Computed values

polar orthorhombic (Pca21) ZrO2 with N on 3.12% of the anion sites and H on 3.12% of the anion sites, no applied stress or strain, modeled with a Zr32O60N2H2 cell by r2SCAN+rVV10 => effective coordination number of Zr 6.8, mean bond length around Zr 2.147 Å, effective coordination number of O 3.4, mean bond length around O 2.145 Å, effective coordination number of N 4.0, mean bond length around N 2.136 Å
polar o-phase of ZrO2 (Pca2₁), (011) thin film under +2% biaxial strain by r2SCAN+rVV10 => effective coordination number of Zr 6.6, mean bond length around Zr 2.154 Å, effective coordination number of O 3.3, mean bond length around O 2.154 Å
a (001) superlattice of rutile TiO2 and ZrO2, 3 and 3 cation planes in turn, stress-free, space group Amm2 by r2SCAN+rVV10 (remark: not checked against measurements) => effective coordination number of Zr 6, maximum atomic displacement of Zr relative to its ideal position 0.10 Å, maximum atomic displacement of O relative to its ideal position 0.14 Å
Ruddlesden-Popper phase Ca3Zr2O7, stress-free, space group Cmc21 by r2SCAN+rVV10 (remark: not checked against measurements) => effective coordination number of Zr 6, maximum atomic displacement of Zr relative to its ideal position 0.13 Å, maximum atomic displacement of O relative to its ideal position 0.71 Å
polar orthorhombic (Pca21) ZrO2 with uncompensated vacancies on 1.56% of the O sites, (111) film at 0% biaxial strain, Zr32O63 cell by r2SCAN+rVV10 => effective coordination number of Zr 6.6, mean bond length around Zr 2.145 Å, effective coordination number of O 3.4, mean bond length around O 2.144 Å
Ruddlesden-Popper phase Ca2ZrO4, (001) film, in-plane strain ε_xx = ε_yy = +2%, space group Pbca by r2SCAN+rVV10 (remark: not checked against measurements) => effective coordination number of Zr 5.9, maximum atomic displacement of Zr relative to its ideal position 0.00 Å, maximum atomic displacement of O relative to its ideal position 0.68 Å
Ruddlesden-Popper phase Sr3Zr2O7, (001) film at +2% biaxial strain, space group Cmc21 by r2SCAN+rVV10 (remark: not checked against measurements) => effective coordination number of Zr 6, maximum atomic displacement of Zr relative to its ideal position 0.09 Å, maximum atomic displacement of O relative to its ideal position 0.47 Å
monoclinic (P21/c) HfO2 with Zr on 50% of the cation sites, with the dopants filling adjacent cation planes in turn, normal to the polar phase's a axis, stress-free, Hf16Zr16O64 cell by r2SCAN+rVV10 => effective coordination number of Zr 6.7, mean bond length around Zr 2.140 Å, effective coordination number of Hf 6.7, mean bond length around Hf 2.129 Å, effective coordination number of O 3.4, mean bond length around O 2.135 Å
antipolar orthorhombic (Pbca) HfO2 with Zr on 25% of the cation sites, with the dopants filling adjacent cation planes in turn, normal to the polar phase's a axis, no applied stress or strain, modeled with a Hf24Zr8O64 cell by r2SCAN+rVV10 => effective coordination number of Zr 6.8, mean bond length around Zr 2.148 Å, effective coordination number of Hf 6.9, mean bond length around Hf 2.135 Å, effective coordination number of O 3.5, mean bond length around O 2.136 Å
non-polar orthorhombic (Pbcn) HfO2 with Zr on 75% of the cation sites, with the dopants filling adjacent cation planes in turn, normal to the polar phase's c axis, no applied stress or strain, modeled with a Zr24Hf8O64 cell by r2SCAN+rVV10 => effective coordination number of Zr 5.8, mean bond length around Zr 2.096 Å, effective coordination number of Hf 5.8, mean bond length around Hf 2.082 Å, effective coordination number of O 2.9, mean bond length around O 2.092 Å
m-ZrO2 (space group P21/c) with uncompensated oxygen vacancies at 3.12% of oxygen sites, no applied stress or strain, modeled with a Zr32O62 cell by r2SCAN+rVV10 => effective coordination number of Zr 6.5, mean bond length around Zr 2.141 Å, effective coordination number of O 3.4, mean bond length around O 2.141 Å
SrZrO3 with the perovskite structure, (110) film, +2% biaxial epitaxial strain, Pnma by r2SCAN+rVV10 (remark: not checked against measurements) => effective coordination number of Zr 6, maximum atomic displacement of Zr relative to its ideal position 0.00 Å, maximum atomic displacement of O relative to its ideal position 0.45 Å
Zr-substituted anatase TiO2 (1 Zr on Ti sites per 8 formula units), epitaxial (101) film at -2% misfit strain, monoclinic Cm by r2SCAN+rVV10 (remark: not checked against measurements) => effective coordination number of Zr 5.9, maximum atomic displacement of Zr relative to its ideal position 0.09 Å, maximum atomic displacement of O relative to its ideal position 0.20 Å
substoichiometric antipolar Pbca ZrO2 missing 4.69% of its oxygen atoms, with the vacancies uncompensated, no applied stress or strain, modeled with a Zr32O61 cell by r2SCAN+rVV10 => effective coordination number of Zr 6.5, mean bond length around Zr 2.144 Å, effective coordination number of O 3.4, mean bond length around O 2.142 Å
BaZrO3 with the perovskite structure, (110) film at +2% biaxial strain, space group Ibam by r2SCAN+rVV10 (remark: not checked against measurements) => effective coordination number of Zr 6, maximum atomic displacement of Zr relative to its ideal position 0.00 Å, maximum atomic displacement of O relative to its ideal position 0.10 Å
polar orthorhombic (Pca21) ZrO2 with uncompensated vacancies on 3.12% of the O sites, (001) film at -2% biaxial strain, Zr32O62 cell by r2SCAN+rVV10 => effective coordination number of Zr 6.5, mean bond length around Zr 2.128 Å, effective coordination number of O 3.4, mean bond length around O 2.126 Å
monoclinic P21/c ZrO2 with 3.12% anion-site N doping and 1.56% of O sites vacant for charge compensation, in-plane lattice fixed to that of the (001)-oriented polar phase under -2% biaxial strain, own lowest-energy orientation, Zr32O61N2 supercell by r2SCAN+rVV10 => effective coordination number of Zr 6.6, mean bond length around Zr 2.122 Å, effective coordination number of N 3.8, mean bond length around N 2.128 Å, effective coordination number of O 3.4, mean bond length around O 2.122 Å
polar orthorhombic (Pca21) ZrO2 with Se on 6.25% of the anion sites, no applied stress or strain, modeled with a Zr32O60Se4 cell by r2SCAN+rVV10 => effective coordination number of Zr 6.3, mean bond length around Zr 2.156 Å, effective coordination number of O 3.3, mean bond length around O 2.152 Å, effective coordination number of Se 4.4, mean bond length around Se 2.684 Å
a (100) superlattice of rutile TiO2 and ZrO2, 3 and 1 cation planes in turn, stress-free, space group P2 by r2SCAN+rVV10 (remark: not checked against measurements) => effective coordination number of Zr 6, maximum atomic displacement of Zr relative to its ideal position 0.01 Å, maximum atomic displacement of O relative to its ideal position 0.11 Å
perovskite-phase CaTiO3 with Zr occupying 3 of the Ti sites in 8 formula units, one quasirandom arrangement, vanishing stress tensor, sp. gr. P1 by r2SCAN+rVV10 (remark: not checked against measurements) => effective coordination number of Zr 6, maximum atomic displacement of Zr relative to its ideal position 0.02 Å, mean bond distance around Ti 1.956 Å, length of the shortest bond to any titanium atom 1.864 Å, effective coordination number of Ti 5.6, maximum atomic displacement of Ti relative to its ideal position 0.13 Å
Zr-doped Pbcn HfO2 (25 cat.% Zr), σ = 0, single SQS configuration, Hf24Zr8O64 by r2SCAN+rVV10 => effective coordination number of Zr 5.8, mean bond length around Zr 2.094 Å, effective coordination number of Hf 5.9, mean bond length around Hf 2.082 Å, effective coordination number of O 2.9, mean bond length around O 2.085 Å
rutile TiO2 supercell (8 formula units) with 1 Zr substituting for Ti, (110) film coherently strained to SnO2, space group Cm by r2SCAN+rVV10 (remark: not checked against measurements; functionals give different space groups; for one orientation of the dopants) => effective coordination number of Zr 6, maximum atomic displacement of Zr relative to its ideal position 0.07 Å, maximum atomic displacement of O relative to its ideal position 0.21 Å
perovskite CaZrO3, (001) film at -2% biaxial strain, space group P21/m by r2SCAN+rVV10 (remark: not checked against measurements) => effective coordination number of Zr 6, maximum atomic displacement of Zr relative to its ideal position 0.00 Å, maximum atomic displacement of O relative to its ideal position 0.68 Å